1. tetragonal CuAl2 in I4/mcm, no. 140, iron at the aluminum position (Fe_Al): r2SCAN + defect scattering theory (remark: not checked against measurements) orientationally averaged specific residual resistivity (dilute limit) 8.22 μΩ cm per at.%, Δρ0,a/c in the dilute limit 8.62 μΩ cm per at.%, specific residual resistivity along the c axis (dilute limit) 7.43 μΩ cm per at.%
2. S segregated at the Σ5 (310)[001] symmetric tilt grain boundary in fcc Rh, A = 0.91 nm² per solute: RPBE (remark: the same calculation in r2SCAN missed its lab check) ΔE_seg for the most stable segregation site, bulk Rh substitutional reference (negative = attractive) -1.65 eV
3. amorphous In-Ga-Zn oxide (In:Ga:Zn = 3:1:2), O atom (bonded to 3 Ga; 3.58 Å from the defect) at an O vacancy holding one H (charge -1; as H on metal; the missing O was bonded to 2 In and 2 Zn; nearest metals In at 1.3 Å, In at 1.7 Å, In at 2.8 Å, Zn at 3.8 Å and Ga at 3.8 Å): DFT-r2SCAN (remark: not checked against measurements; a learned potential made the glass; metals trap two of the electrons, and in HSE06 such forms are almost never as stable as charge +1; without the cell's charged background, about 0.2 eV higher per unit of positive charge; with the core hole its sign may differ) initial-state O 1s core-level binding energy shift relative to the O average in the defect-free film 0.79 eV, initial-state O 1s core-level shift (CLS) from the same atom's binding energy in the pristine structure -0.03 eV
4. borophosphosilicate glass (Si28B6P4O75, B:P:Si = 3:2:14), reaction P-O + NH3 → P-NH2 + H-O of one molecule with one P-O bond, mean value for 3 representative bonds: r2SCAN+rVV10 (remark: barely checked against measurements; the glass is a bond-switching model; probably about 0.2 eV too low, to judge by coupled cluster on molecules; at some sites a higher saddle may lie on the way; at some sites the H passes by way of another atom) energy of the transition state with respect to the separated reactants (free molecule and glass) 1.52 eV